Computed values

compound	case	functional	lattice constant a [Å]	mean distance to the nearest neighbour [Å]	height between the outermost atoms [Å]	spacing of the two layers' centres [Å]
SnSe2	sheet, two layers, parallel, Se over Se	r2SCAN+D3(BJ)	3.817	2.711	10.14	6.984
tungsten sulfide WS2	isolated sheet, 2L, parallel, top-layer S over bottom-layer W	rev-vdW-DF2	3.171	2.417	9.374	6.220